DFT results

- rock salt AlN with Zn on 16.7% of the cation sites and Si on 16.7% of the cation sites, stress-free, one quasi-random Al32Zn8Si8N48 cell: r2SCAN+rVV10 effective coordination number of Al 5.9, mean bond length of Al 2.024 Å, effective coordination number of Si 5.8, mean bond length of Si 1.928 Å, effective coordination number of Zn 5.9, mean bond length of Zn 2.114 Å
- wz-Al0.75Sc0.25N with a cation-site Ga concentration of 16.7%, (0001) film, biaxial strain ε = +1%, one quasi-random cation arrangement in an Al28Sc12Ga8N48 cell: r2SCAN+rVV10 effective coordination number of Al 4.0, mean bond length of Al 1.909 Å, effective coordination number of Ga 4.0, mean bond length of Ga 1.964 Å, effective coordination number of Sc 4.0, mean bond length of Sc 2.084 Å
- wurtzite AlN with Mg on 16.7% of the cation sites and Ta on 8.33% of the cation sites, (0001) film at +2% biaxial strain, one quasi-random Al36Mg8Ta4N48 cell: r2SCAN+rVV10 effective coordination number of Al 3.9, mean bond length of Al 1.910 Å, effective coordination number of Mg 3.9, mean bond length of Mg 2.070 Å, effective coordination number of Ta 3.9, mean bond length of Ta 1.954 Å
- P21/c ZrO2 with 6.25% of the cations replaced by Al, charge-balanced by O vacancies at 1.56% site concentration, epitaxially strained to the (001) plane of the polar phase at +1% biaxial strain, in its own lowest-energy orientation, single Zr30Al2O63 SQS: r2SCAN+rVV10 effective coordination number of Al 5.2, mean bond length of Al 1.913 Å, effective coordination number of Zr 6.5, mean bond length of Zr 2.127 Å, effective coordination number of O 3.3, mean bond length of O 2.112 Å
- wz-Al0.75Sc0.25N with a cation-site Y concentration of 16.7%, (0001) film, biaxial strain ε = +3%, one quasi-random cation arrangement in an Al28Sc12Y8N48 cell: r2SCAN+rVV10 effective coordination number of Al 3.9, mean bond length of Al 1.937 Å, effective coordination number of Y 4.4, mean bond length of Y 2.255 Å, effective coordination number of Sc 4.2, mean bond length of Sc 2.129 Å
- AlN in the flat-layer P6_3/mmc-type hexagonal structure (planarity imposed), 16.7% of cation sites occupied by Y, lattice-matched in plane to wurtzite (0001), biaxially strained by +3%, one SQS supercell (Al40Y8N48): r2SCAN+rVV10 effective coordination number of Al 3.8, mean bond length of Al 1.909 Å, effective coordination number of Y 4.7, mean bond length of Y 2.197 Å, effective coordination number of N 3.7, mean bond length of N 1.929 Å
- wurtzite Al0.75Sc0.25N with La on 8.33% of the cation sites, (0001) film at +1% biaxial strain, one quasi-random Al32Sc12La4N48 cell: r2SCAN+rVV10 effective coordination number of Al 3.9, mean bond length of Al 1.920 Å, effective coordination number of La 4.1, mean bond length of La 2.336 Å, effective coordination number of Sc 4.0, mean bond length of Sc 2.103 Å
- tetragonal (P42/nmc) ZrO2 with Al on 3.12% of the cation sites and Ta on 3.12% of the cation sites, stress-free, one quasi-random Zr30AlTaO64 cell: r2SCAN+rVV10 effective coordination number of Al 4.0, mean bond length of Al 1.832 Å, effective coordination number of Zr 6.5, mean bond length of Zr 2.147 Å, effective coordination number of Ta 5.2, mean bond length of Ta 1.981 Å
- monoclinic (P21/c) HfO2 with Al on 12.5% of the cation sites and compensating vacancies on 3.12% of the O sites, with the dopants filling adjacent cation planes in turn, normal to the polar phase's a axis, fully relaxed Hf28Al4O62 supercell: r2SCAN+rVV10 effective coordination number of Al 5.2, mean bond length of Al 1.909 Å, effective coordination number of Hf 6.6, mean bond length of Hf 2.118 Å, effective coordination number of O 3.3, mean bond length of O 2.088 Å
- wurtzite-type AlN with strontium substituted on 12.5% and silicon on 12.5% of the cation sites, fully relaxed, single Al36Sr6Si6N48 SQS: r2SCAN+rVV10 effective coordination number of Al 3.8, mean bond length of Al 1.898 Å, effective coordination number of Si 3.9, mean bond length of Si 1.784 Å, effective coordination number of Sr 4.2, mean bond length of Sr 2.367 Å
- rock-salt Al0.75Sc0.25N with 12.5% of the cations replaced by Mg and 4.17% of the N atoms removed for charge neutrality, fully relaxed, single Al30Sc12Mg6N46 SQS: r2SCAN+rVV10 effective coordination number of Al 5.6, mean bond length of Al 2.047 Å, effective coordination number of Sc 5.7, mean bond length of Sc 2.162 Å, effective coordination number of Mg 5.1, mean bond length of Mg 2.136 Å
- layered hexagonal (held flat) Al0.67Sc0.33N with B on 8.33% of the cation sites, clamped to the wurtzite phase's (0001) plane at +2% biaxial strain, one quasi-random Al28Sc16B4N48 cell: r2SCAN+rVV10 effective coordination number of Al 3.9, mean bond length of Al 1.919 Å, effective coordination number of Sc 4.5, mean bond length of Sc 2.092 Å, effective coordination number of B 2.7, mean bond length of B 1.489 Å
- wurtzite-type AlN with calcium substituted on 16.7% and hafnium on 16.7% of the cation sites, (0001) film, biaxial strain ε = +2%, one quasi-random cation arrangement in an Al32Ca8Hf8N48 cell: r2SCAN+rVV10 effective coordination number of Al 3.8, mean bond length of Al 1.924 Å, effective coordination number of Ca 4.2, mean bond length of Ca 2.303 Å, effective coordination number of Hf 4.0, mean bond length of Hf 2.061 Å
- Al0.67Sc0.33N in the flat-layer P6_3/mmc-type hexagonal structure (planarity imposed), 16.7% of cation sites occupied by In, fully relaxed, single Al24Sc16In8N48 SQS: r2SCAN+rVV10 effective coordination number of Al 4.3, mean bond length of Al 1.979 Å, effective coordination number of Sc 4.8, mean bond length of Sc 2.128 Å, effective coordination number of In 4.8, mean bond length of In 2.185 Å
- antipolar Pbca polymorph of Hf0.5Zr0.5O2 co-substituted with aluminum (6.25% of metal sites) and yttrium (6.25% of metal sites) and compensated by oxygen vacancies (3.12% of oxygen sites), fully relaxed, single Hf14Zr14Al2Y2O62 SQS: r2SCAN+rVV10 effective coordination number of Al 5.4, mean bond length of Al 1.931 Å, effective coordination number of Hf 6.7, mean bond length of Hf 2.125 Å, effective coordination number of Zr 6.5, mean bond length of Zr 2.135 Å
- O-substituted wurtzite AlN (anion-site fraction 6.25%) with compensating cation vacancies (cation-site fraction 2.08%), (0001)-oriented layer strained -3% along both in-plane axes, Al47N45O3 cell: r2SCAN+rVV10 effective coordination number of Al 4.0, mean bond length of Al 1.855 Å, effective coordination number of N 4.0, mean bond length of N 1.858 Å, effective coordination number of O 3.0, mean bond length of O 1.801 Å